Within HSE12s, HfNbVN3 (space group Cm, no. 8) is found to have an electronic DOS in a window of about ±0.2 eV centered on the Fermi energy of 0.492 states/eV per atom. Within WC, Y2Pt2Sn (space group Immm, no. 71) is found to have an electronic DOS in a window of about ±0.2 eV centered on the Fermi energy of 0.673 states/eV per atom. Mg3ZnNi2In3 (space group P-62m, no. 189) was studied in PBEsol, where its electronic DOS in a window of about ±0.2 eV centered on the Fermi energy equals 0.257 states/eV per atom. Within LDA, TiRuSi (space group P-62m, no. 189) is found to have an electronic DOS in a window of about ±0.2 eV centered on the Fermi energy of 0.647 states/eV per atom. TaCoCuAl (space group Pmm2, no. 25) was studied in HSE12, where its electronic DOS in a window of about ±0.2 eV centered on the Fermi energy equals 0.377 states/eV per atom and its mean Fermi velocity ⟨vF⟩ equals 4.987 10⁵ m/s. Ru2GeAl (space group P4/mmm) was studied in r2SCAN, where its electronic DOS in a window of about ±0.2 eV centered on the Fermi energy equals 0.473 states/eV per atom, its mean Fermi velocity ⟨vF⟩ equals 5.051 10⁵ m/s, its isotropically averaged Drude plasma energy equals 6.664 eV, its Drude ħω_p (ab-plane component) equals 6.795 eV, its free-carrier plasma energy in the c direction equals 6.396 eV and its direction-averaged resistivity scaling figure of merit (ρ0λ) equals 9.218 10⁻¹⁶ Ω m². Within PBEsol, Ti2MoCu6 (space group P6/mmm) is found to have an electronic DOS in a window of about ±0.2 eV centered on the Fermi energy of 0.409 states/eV per atom, a GH of 82.94 GPa, a Hill Young's modulus EH of 214.9 GPa, a second-order elastic constant C11 of 323.1 GPa, a second-order elastic constant C12 of 117.9 GPa and a second-order elastic constant C13 of 90.75 GPa. Sc3CdGa2 (space group P4/mmm, no. 123) was studied in HSEsol, where its electronic DOS in a window of about ±0.2 eV centered on the Fermi energy equals 0.367 states/eV per atom. Within BLYP, BaFeRhP2 (space group I-4m2, no. 119) (uniaxial strain ∥ [001]: +1%, transverse dimensions constant) is found to have an electronic DOS in a window of about ±0.2 eV centered on the Fermi energy of 0.437 states/eV per atom. Within HSE06, HfPt2Ga (space group P6_3/mmc, no. 194) is found to have an electronic DOS in a window of about ±0.2 eV centered on the Fermi energy of 0.303 states/eV per atom. BaScHg2Al2 (space group P-3m1, no. 164) was studied in BEEF-vdW, where its electronic DOS in a window of about ±0.2 eV centered on the Fermi energy equals 0.543 states/eV per atom, its GH equals 30.61 GPa, its Hill Young's modulus EH equals 75.93 GPa, its second-order elastic constant C11 equals 105.3 GPa, its second-order elastic constant C12 equals 36.66 GPa and its second-order elastic constant C13 equals 22.62 GPa. Nb2MoZn (space group P4/mmm, no. 123) (uniaxially strained by -2.25% along [110]) was studied in r2SCAN, where its electronic DOS in a window of about ±0.2 eV centered on the Fermi energy equals 0.433 states/eV per atom, its ΔE vs. the undeformed cell equals 5.553 meV/atom and its longitudinal stress in uniaxial tension (+) or compression (−) equals -4.880 GPa.